DFT results

At the r2SCAN shifted to the HSE06 gap level, Sc4Hf3O12 (space group P-1) shows a static index of refraction (electronic only) of 2.03, an ε_inf of 4.12, a refractive index n (λ = 589 nm) of 2.06, a static electronic birefringence of 0.029, a refractive-index anisotropy at 589 nm of 0.031 and an Abbe value of 45.

According to r2SCAN+rVV10 shifted to the HSE06 gap, Rb3Ag2Cl5 (space group Immm) has a static index of refraction (electronic only) of 1.74, an ε_inf of 3.04, a refractive index n (λ = 589 nm) of 1.77, a static electronic birefringence of 0.046, a refractive-index anisotropy at 589 nm of 0.053 and an Abbe value of 38.

At the r2SCAN shifted to the HSE06 gap level, CuMnGaS4 (space group P4_122) shows a static index of refraction (electronic only) of 3.82, an ε_inf of 14.6, a refractive index n (λ = 589 nm) of 3.24, a static electronic birefringence of 0.085, a refractive-index anisotropy at 589 nm of 0.086 and a direct absorption onset at α = 1 μm⁻¹ of 1.04 eV.

At the r2SCAN+rVV10 shifted to the HSE06 gap level, C15H18O3 (space group C2) shows a static index of refraction (electronic only) of 1.72, an ε_inf of 2.97, a refractive index n (λ = 589 nm) of 1.76, a static electronic birefringence of 0.319, a refractive-index anisotropy at 589 nm of 0.381 and an Abbe value of 23.

According to r2SCAN shifted to the HSE06 gap, Ag9Si2O8(NO3) (space group P1) has a static index of refraction (electronic only) of 2.13, an ε_inf of 4.53, a refractive index n (λ = 589 nm) of 2.30, a static electronic birefringence of 0.108, a refractive-index anisotropy at 589 nm of 0.119 and a direct absorption onset at α = 1 μm⁻¹ of 2.12 eV.

At the r2SCAN+U+rVV10 shifted to the HSE06 gap level, CoAuF6 (space group P-1) shows a static index of refraction (electronic only) of 1.79, an ε_inf of 3.19, a refractive index n (λ = 589 nm) of 1.84, a static electronic birefringence of 0.306, a refractive-index anisotropy at 589 nm of 0.349 and an Abbe value of 17.

According to r2SCAN shifted to the HSE06 gap, AgVTeO6 (space group P-31c) has a static index of refraction (electronic only) of 2.60, an ε_inf of 6.76, a refractive index n (λ = 589 nm) of 3.40, a static electronic birefringence of 0.138, a refractive-index anisotropy at 589 nm of 0.253 and a direct absorption onset at α = 1 μm⁻¹ of 1.38 eV.

According to r2SCAN shifted to the HSE06 gap, RbLaTe2O8 (space group C2/c) has a static index of refraction (electronic only) of 1.90, an ε_inf of 3.59, a refractive index n (λ = 589 nm) of 1.93, a static electronic birefringence of 0.024, a refractive-index anisotropy at 589 nm of 0.030 and an Abbe value of 35.